formula & functional & work of separation [J/m²] & shortest distance across [Å] & interface dipole [eV] \\
\hline
tetragonal BiOBr(001) grown on trigonal MgBr2(0001) & r2SCAN+rVV10 & 0.178 & 3.67 & 0.0394 \\
cubic SrO(100) grown on cubic Dy2O3(110) & r2SCAN+rVV10 & 0.791 & 2.26 & -0.397 \\
cubic BaO(100) grown on orthorhombic Sb2Se3(100) & r2SCAN+rVV10 & 0.313 & 3.32 & -0.807 \\
tetragonal MgF2(100) grown on tetragonal Ba2SnO4(001) & r2SCAN+rVV10 & 0.419 & 2.02 & 2.27 \\